With r2SCAN0, we obtain for Sr<sub>16</sub>HgZr<sub>7</sub>O<sub>32</sub> (#2) a formation enthalpy of -3.19 eV per atom.